Computed values

S_Al substitutional defect at the coincidence-site interface of RuAl(110) and TiN(111) with Ti termination of TiN, one solute per 1.64 nm² of interface, lattice-matched at 13:21 surface cells with a 11.3° twist, mismatch strain of 1.7% and -1.2% taken up by TiN / r²SCAN (remark: not checked against measurements; an idealized interface, with no sites tried inside the TiN; the conductor would break within itself first) / free-surface segregation energy (substitutional, bulk RuAl reference, solute on the RuAl fracture face, negative = binding): -1.41 eV